First-principles data

## magnesium aluminium oxide spinel
r²SCAN+rVV10 results
incompressibility: 203 GPa
experimental value: bulk modulus = 196.9 GPa (spinel, single crystal, 298 K, adiabatic)